Calculated properties

## osmium (P63/mmc), vacancy-assisted Cr migration, on the Os sublattice, in a pair with one Os vacancy
RPBE on r2SCAN geometries results
magnetic moment of Cr (at the transition state): 0 μB

## SiHF3 on the (100) surface of rhodium
RPBE//rev-vdW-DF2 results
remark: the same calculation in rev-vdW-DF2 missed its lab check; some starts fell apart, so it may be short-lived
adsorption energy (negative if bound): 0.13 eV
formation energy (against HF(g), SiH4(g) and H2(g)): -3.39 eV

## YAl3N4 (Cm), Cd on Al's site, an ordered alloy, on the 2a site with 4 N neighbours at a mean 1.96 Å, in the growth that favours it most, with chemical potentials relative to the elements of 0 eV for Cd and -2.23 eV for Al
r2SCAN with HSE06 band edges + a polaron self-interaction correction results
remark: the host itself is unstable; the chemical potentials are unsure; not converged with the cell's size; not checked against measurements
formation energy with Fermi level at valence band top (charge 0): 2.29 eV

## Ru(0001) covered by a quarter monolayer of hcp-hollow O in a (2×2) structure, band of the wag of CH2 bonded to C and two Ru (mixed with the rock of CH3 bonded to C; one mode per cell) at the reacting site after the step ZnEt2 → ZnEt* + Et*, A_cell = 1.0 nm²
r2SCAN+rVV10 results
remark: not checked against measurements; the product may have lower forms
infrared intensity (per cell, field normal to the surface): 0.4 km/mol

## a vacancy of Ta in amorphous Ta39Al14N47, mean over sites
DFT (r2SCAN) results
remark: not checked against measurements; a learned potential made the glass; sites were chosen for an easy hop of the host's atom
barrier for a neighbouring Ta atom to hop in: 1.47 eV

## α-cristobalite SiO2(101) with 4.9 single silanols per nm², band of the O-H stretch of weakly hydrogen-bonded OH bonded to Si (the higher in wavenumber of 2 such; one mode per cell) at the reacting site before the step O-HfI3* + NH3 → O-HfI2(NH2)* + HI (earlier: HfI4 binds at O-H and loses I as HI), 1.6 nm² cell
r2SCAN+rVV10 results
remark: such values missed their lab check in r2SCAN+rVV10
harmonic wavenumber: 3782 cm-1
harmonic wavenumber with D in place of H: 2755 cm-1

## InAlP2 (P-4m2), Er on In's site, in the growth that favours it most, with chemical potentials relative to the elements of -3.66 eV for Er and -0.76 eV for In
r2SCAN with HSE06 band edges results
remark: the guest's 4f shell is frozen; not checked against measurements
formation energy with Fermi level at valence band top (charge 0): 1.78 eV
formation energy with Fermi level in mid gap: 1.78 eV

## polar orthorhombic (Pca21) Hf0.5Zr0.5O2 with Gd on 12.5% of the cation sites and compensating vacancies on 3.12% of the O sites, clamped to the polar phase's (001) plane at 0% biaxial strain, in its own lowest orientation, one quasi-random Hf14Zr14Gd4O62 cell
DFT (r2SCAN) results
remark: not checked against measurements
energy relative to the polar Pca21 film: 0.0 meV per formula unit

## CH3CH2OH* dissociation to CH3CHOH* + H* at the (111) surface of platinum
optB88-vdW//rev-vdW-DF2 results
remark: the same calculation in rev-vdW-DF2 missed its lab check
activation barrier from the adsorbed reactant: 0.67 eV
energy of the transition state relative to the gas-phase reactant: -0.06 eV

## Pd dopant at the fcc-Cu Σ27[1-10](115) STGB, solute on the Cu site 0.3 Å away from the interface plane, boundary area of 1.00 nm² per solute atom
DFT (r2SCAN) results
remark: this method missed its lab check
segregation energy from a substitutional site in bulk Cu (negative if bound): -0.02 eV

## diamond cubic Si (Fd-3m), interstitial Cu, neutral, 1 unpaired electron, 1e20 defects/cm³, 300 K, relaxation-time approximation
r2SCAN + T-matrix and Boltzmann transport results
remark: this method missed its lab check; leaves out scattering by the defect's spin or reorientation; sensitive to a small gap between the defect's levels
phonon frequency (below which 50% of the heat is carried): 3.1 THz
phonon mean free path (below which 50% of the heat is carried): 130 nm

## NH2/NH-terminated β-Si3N4(10-10) with 4.5 NH2 nm⁻² and 4.5 NH nm⁻², F atom (bonded to W; one of 6 alike) of intact adsorbed WF6, 0.76 nm⁻² coverage
HSE06 ΔSCF on r2SCAN+rVV10 geometries results
remark: not checked against measurements; a bond of the surface opens; less sure, as electrons probably drifted into a level that the hole pulls down
core-level F 1s binding-energy shift (relative to F bonded to W in gaseous WF6): -4.56 eV

## β-gallium oxide (C2/m), Hf–vacancy defect pair (Hf_Ga–V_Ga), at Ga sites with 4 O neighbors (average 1.84 Å) and 4 O neighbors (average 1.84 Å), spin moment 1 μB in the -1 charge state and 0 μB in the -2 charge state, with the -2 charge state in a metastable structure
DD-r2SCAN results
remark: it has rearranged away from the named sites; one charge is never the lowest (negative U); the host also self-traps holes; from an extrapolated curve; such barriers missed their lab check, and real ones can be far lower
classical capture barrier from the configuration-coordinate curves (hole capture at charge -2): 0.61 eV

## cleavage of the Si-N bond in Si(NHSiH3)(OH)2-NHSiH3 (Si3N4 cluster model) by aqueous HF in the presence of H3PO4, extra explicit H2O: 3, etchant: 1 mol/L, preassociated, mechanism: associative
ωB97M-V/SMD//B3LYP-D4 results
remark: this method missed its lab check; ωB97M-V's Si-N barriers are far below those from measured etch rates
Gibbs energy barrier at 25 °C (largest rise from the reactants or any minimum reached first): 38.5 kJ/mol
log10 of the Eyring rate per bond in s⁻¹ (25 °C, 1 mol/L of preassociated etchant): 6.0

## amorphous GeSe, reaction Ge-Se + H2O → Ge-OH + H-Se of one molecule with one Ge-Se bond, at one 2.37 Å bond picked as typical, with the attacked Ge bonded to 2 Se and 2 Ge, and the leaving Se to 2 Ge at an angle of 107° to the bond, in the product
r2SCAN+rVV10 results
remark: a learned potential made the glass
Bader charge of the attacked Ge: 0.85 e
Bader charge of the leaving Se: -0.26 e
Bader charge of the molecule's O: -1.24 e
Bader charge of the transferred H: -0.07 e

## gaseous SiCl2(PMe3), name: dichloro(trimethylphosphine)silicon
G0W0@ωB97X-D3(BJ)//ωB97X-D3(BJ) results
binding energy of occupied level 13 (counted from the highest, with levels of like energy grouped): 16.4 eV
binding energy of occupied level 14 (counted from the highest, with levels of like energy grouped): 19.0 eV

## m-hafnium oxide, W–vacancy defect pair (W_Hf–V_O), charge +2, spin 1, on the O site with 3 Hf at a mean 2.08 Å, about C1 symmetry, nucleus: O with 1 W at 2.02 Å and 3 Hf at 2.17 to 2.39 Å, 2.02 Å from the atom with the most spin
r2SCAN on HSE06 geometries results
quadrupole coupling eQVzz/h of ¹⁷O: -2.30 MHz
net spin on the atom (in its Voronoi cell): 0.095 electrons

## Ca-doped wurtzite ZnO with Ca on 50% of cation sites, cell and ions relaxed to zero stress, single Zn24Ca24O48 SQS cell
DFT-PBEsol results
remark: not checked against measurements
static permittivity perpendicular to c (at fixed strain): 9.17
static permittivity along c (at fixed strain): 15.05

## GaN(10-10) (clean surface), O atom (bonded to C; O-C 1.14 Å; one of 2 alike) of intact adsorbed W(CO)6, 1.01 nm⁻² coverage
r2SCAN ΔSCF on r2SCAN+rVV10 geometries results
remark: its lab check passed, but had no case like this; at best metastable, as a reacted form is lower; less sure, as electrons probably drifted into a level that the hole pulls down
core-level O 1s binding energy (from the vacuum level of the adsorbate-free surface, calibrated to one measured line): 539.25 eV

## HfSiO4 (I41/amd), B on Si's site next to P on Si's site, charge 0, Cs symmetry, local vibrational mode: the 2nd highest of 6, mostly of atoms other than the defect's P and B, in a phonon gap
DFT (r2SCAN) results
share of the mode's kinetic energy (on an O 1.51 Å from the defect's B, the highest in share of 4 such): 0.24
share of the mode's kinetic energy (on an O 1.51 Å from the defect's B, the 2nd highest in share of 4 such): 0.24
share of the mode's kinetic energy (on an O 1.51 Å from the defect's B, the 3rd highest in share of 4 such): 0.24
share of the mode's kinetic energy (on an O 1.51 Å from the defect's B, the 4th highest in share of 4 such): 0.22

## TiCp(NMe2)3 adsorbed on bare C54-TiSi2(001), coverage 0.64 per nm², intact
rev-vdW-DF2 results
remark: not checked against measurements; partly dissociated, with a bond stretched by over 18%; the thin slab distorts; the surface is metastable, as it has a lower form; at best metastable, as a reacted form is lower in r2SCAN+rVV10; a bond of the surface opens
adsorption energy (negative if bound): -1.63 eV

## C2 adsorbed on Al/Co-terminated CoAl(110) precovered with 14.3 Al per nm², 0.91 nm² cell
RPBE//rev-vdW-DF2 results
remark: the same calculation in rev-vdW-DF2 missed its lab check on clean surfaces; an adsorbed state may be short-lived; the program warned about an electronic state
change in adsorption energy from the clean surface (positive if weaker): 0.25 eV

## hydroxylated (110) face of rutile SnO2 with 4.7 terminal OH and 4.7 bridging OH per nm², reaction O-Sn(tBu)(NMe2)2* + H2O → O-Sn(tBu)(NMe2)(OH)* + HNMe2 (co-reactant's ligand exchange; following O-H* + Sn(tBu)(NMe2)3 → O-Sn(tBu)(NMe2)2* + HNMe2; the grafted Sn is bonded to one O of the surface), lateral cell area of 1.29 nm²
transition-state theory on rev-vdW-DF2//r2SCAN+rVV10 results
remark: r2SCAN+rVV10 missed its lab check on barriers; a lower path may exist; sensitive to the slab's thickness
log10 of the rate of crossing the barrier in s⁻¹ (from the gas at 1 Torr, per free site, 100 °C): 4.3
log10 of the rate of crossing the barrier in s⁻¹ (from the gas at 1 Torr, per free site, 200 °C): 3.8
log10 of the rate of crossing the barrier in s⁻¹ (from the gas at 1 Torr, per free site, 300 °C): 3.5
log10 of the rate of crossing the barrier in s⁻¹ (from the gas at 1 Torr, per free site, 400 °C): 3.4
log10 of the rate constant of crossing the barrier in s⁻¹ (from the adsorbed state, 100 °C): 8.9
log10 of the rate constant of crossing the barrier in s⁻¹ (from the adsorbed state, 200 °C): 9.9

## indium zinc oxide (amorphous, 2 In per 1 Zn), O atom (bonded to 2 In and 2 Zn; 2.70 Å from the defect) at an O vacancy with one H 2.8 Å away (charge -1; as H on metal; the missing O was bonded to 3 In; the metals nearest to the vacant site are In at 1.4 Å, Zn at 2.0 Å, Zn at 2.4 Å, In at 2.5 Å and Zn at 3.2 Å)
HSE06 on r2SCAN geometries results
remark: such values missed their lab check; a learned potential made the glass; the structure isn't a minimum in HSE06; it may ionize in a larger cell; metals trap two of the electrons, and in HSE06 such forms are almost never as stable as charge +1
quadrupole coupling C_Q of ¹⁷O: -2.22 MHz